Computed values

bare a-InGaZnO$_{4}$, surface Ga atom (bonded to 3 O, and to N of the adsorbate; 1.8 Å below the adsorbate-free surface's top heavy atom; one of 2 alike) beside the adsorbed product of the step Ta(NMe2)5 → Ta(NMe2)4* + NMe2*, coverage = 0.86/nm2 / PBEsol ΔSCF on r²SCAN+rVV10 geometries (remark: its lab check passed, but had no case like this; one small patch, and a learned potential made the glass; the product may have lower forms) / core-level Ga 2p3/2 binding-energy shift (relative to the substrate's own line) -0.19 eV